compound & space group & case & theory & remark & result \\
\hline
titanium monosilicide & No. 65 & Nb dopant on a Ti site (NbTi), with 25% niobium & DFT (PBEsol) & - & average DOS within approximately ±0.4 eV of the Fermi level 0.587 states/eV per atom \\
ZrAlN$_2$ & No. 164 & - & DFT (r2SCAN) & - & average DOS within approximately ±0.4 eV of the Fermi level 0.234 states/eV per atom \\
FeRhGe & No. 189 & - & DFT (PBEsol) & - & average DOS within approximately ±0.4 eV of the Fermi level 0.850 states/eV per atom; spin polarization near E$_F$ -63.89 %; maximum site-projected spin moment 2.662 Bohr magnetons \\
TiMoCo6 & P-6m2 & neutral H interstitial, 24-atom cell & DFT (r2SCAN) & - & average DOS within approximately ±0.4 eV of the Fermi level 0.842 states/eV per atom \\
MoVS$_3$Te & No. 156 & neutral Te-on-S antisite (Te$_{S}$) (site 3 of 3), 24-atom host supercell & DFT (PBE) & - & average DOS within approximately ±0.4 eV of the Fermi level 0.358 states/eV per atom; spin polarization near E$_F$ -24.91 %; net spin magnetic moment per cell 2.68 Bohr magnetons; maximum site-projected spin moment 0.810 Bohr magnetons \\
Si$_2$CGe & No. 115 & neutral Si-on-C antisite (SiC), 32-atom host supercell & DFT (PBEsol) & - & average DOS within approximately ±0.4 eV of the Fermi level 0.175 states/eV per atom \\
CuAlSnO$_4$ & No. 74 & neutral Cu interstitial (Cu$_{i}$), 28-atom host supercell & DFT (PBEsol) & doubtful & average DOS within approximately ±0.4 eV of the Fermi level 0.218 states/eV per atom; spin polarization near E$_F$ -44.38 % \\
ordered Si$_{3.5}$Ge$_{0.5}$C$_3$ & No. 44 & In dopant on a Si site (InSi) (site 3 of 4), with 14.3% indium & DFT (PBE) & - & average DOS within approximately ±0.4 eV of the Fermi level 0.078 states/eV per atom \\
W$_3$GeSi$_5$ & No. 42 & Zr dopant on a W site (ZrW) (next to 1 Ge and 9 Si), on 1 of 9 sublattice sites & DFT (PBEsol) & - & average DOS within approximately ±0.4 eV of the Fermi level 0.215 states/eV per atom \\
IrPt & No. 123 & - & DFT (PBEsol) & - & average DOS within approximately ±0.4 eV of the Fermi level 1.298 states/eV per atom; ħω_p (directional average) 8.690 eV; intraband plasma energy for polarisation parallel to the basal plane 8.477 eV; free-carrier plasma energy in the c direction 9.099 eV; product of resistivity and electron mean free path, averaged over directions 3.925 10⁻¹⁶ Ω m²; in-plane ρ$_0$ × λ (⊥ c) 4.146 10⁻¹⁶ Ω m² \\
NbMoSe3Te & P3m1 & neutral Mo-on-Se antisite (site 2 of 3), under +0.8% of biaxial strain in the (0001) plane (on the ordered crystal's own axes), 24-atom cell & rev-vdW-DF2 & - & average DOS within approximately ±0.4 eV of the Fermi level 0.304 states/eV per atom \\
PdNiSi$_4$ & No. 166 & neutral interstitial C atom (C$_{i}$), 24-atom host supercell & DFT (PBE) & - & average DOS within approximately ±0.4 eV of the Fermi level 0.291 states/eV per atom \\
B1 indium(III) phosphide & - & O dopant on a P site (OP), on 1 of 16 sublattice sites & DFT (r2SCAN) & doubtful & average DOS within approximately ±0.4 eV of the Fermi level 0.349 states/eV per atom \\
TiVO$_4$ & No. 113 & - & DFT (r2SCAN) & - & average DOS within approximately ±0.4 eV of the Fermi level 0.350 states/eV per atom; spin polarization near E$_F$ 99.52 %; maximum site-projected spin moment 0.805 Bohr magnetons \\
BaMg$_2$ & No. 194 & - & DFT (LDA) & - & average DOS within approximately ±0.4 eV of the Fermi level 0.835 states/eV per atom \\
ordered Ti$_3$In$_{0.5}$Al$_{0.5}$C & No. 123 & - & DFT (r2SCAN) & doubtful: the average over energy may be far from the value at the Fermi level itself, and can even change the other way & average DOS within approximately ±0.4 eV of the Fermi level 0.620 states/eV per atom \\
ordered Zr$_{0.25}$Ti$_{0.75}$MoSi$_2$ & No. 5 & Nb dopant on a Mo site (NbMo) (next to 6 Si and 6 Ti), on 1 of 8 sublattice sites & DFT (PBEsol) & - & average DOS within approximately ±0.4 eV of the Fermi level 0.596 states/eV per atom \\
SrSi2 & R-3m & neutral Sr vacancy, 36-atom cell & vdW-DF-C09 & - & average DOS within approximately ±0.4 eV of the Fermi level 0.205 states/eV per atom \\
PbCdTe$_2$ & No. 166 & - & DFT (r2SCAN) & - & average DOS within approximately ±0.4 eV of the Fermi level 0.093 states/eV per atom \\
SrAg$_2$Si$_2$ & No. 139 & neutral Ag-on-Si antisite (AgSi), 25-atom host supercell & r²SCAN+SOC & - & average DOS within approximately ±0.4 eV of the Fermi level 0.311 states/eV per atom \\
Si$_5$C & No. 156 & N dopant on a C site (NC), on 1 of 4 sublattice sites & vdW-DF & - & average DOS within approximately ±0.4 eV of the Fermi level 0.141 states/eV per atom \\
Ni$_3$Cu$_3$Sn$_2$ & No. 6 & - & DFT (PBEsol) & - & average DOS within approximately ±0.4 eV of the Fermi level 0.520 states/eV per atom \\
ordered Hf$_{0.6}$Zr$_{0.4}$N & No. 12 & Mo dopant on a Hf site (MoHf) (site 2 of 2), on 1 of 9 sublattice sites & DFT (r2SCAN) & - & average DOS within approximately ±0.4 eV of the Fermi level 0.265 states/eV per atom \\
α-stannous oxide & - & Bi dopant on a Sn site (BiSn), on 1 of 16 sublattice sites & r²SCAN+rVV10 & - & average DOS within approximately ±0.4 eV of the Fermi level 0.081 states/eV per atom \\
Au2ZnSnTe4 & I-42m & In substituting for Sn, 1 in 4 & optB88-vdW & - & average DOS within approximately ±0.4 eV of the Fermi level 0.270 states/eV per atom \\
Si$_4$GeC$_3$ & No. 156 & - & DFT (r2SCAN) & - & average DOS within approximately ±0.4 eV of the Fermi level 0.189 states/eV per atom \\
ordered Ta$_{0.5}$Nb$_{0.5}$Al$_3$ & No. 12 & - & DFT (PBE) & - & average DOS within approximately ±0.4 eV of the Fermi level 0.173 states/eV per atom \\
LiPd & P-6m2 & neutral Li vacancy, 36-atom cell & rSCAN & - & average DOS within approximately ±0.4 eV of the Fermi level 0.296 states/eV per atom \\
ordered In$_{0.5}$Al$_{0.5}$P$_{0.5}$Sb$_{0.5}$ & No. 156 & Pb dopant on an In site (PbIn), on 1 of 9 sublattice sites & DFT (r2SCAN) & - & average DOS within approximately ±0.4 eV of the Fermi level 0.130 states/eV per atom \\
La$_3$Sn$_7$ & No. 65 & - & DFT (PBEsol) & - & average DOS within approximately ±0.4 eV of the Fermi level 0.543 states/eV per atom \\
Hf$_2$ZrVN$_4$ & No. 65 & - & DFT (PBEsol) & - & average DOS within approximately ±0.4 eV of the Fermi level 0.403 states/eV per atom; spin polarization near E$_F$ 8.11 %; maximum site-projected spin moment 0.885 Bohr magnetons; formation energy referenced to the Cmmm phases of Hf$_3$VN$_4$ and Zr$_3$VN$_4$ -7.070 meV/atom \\
Be$_2$TaVB$_2$ & No. 187 & neutral vacancy on the B sublattice (v$_{B}$), 24-atom host supercell & DFT (PBE) & - & average DOS within approximately ±0.4 eV of the Fermi level 0.321 states/eV per atom \\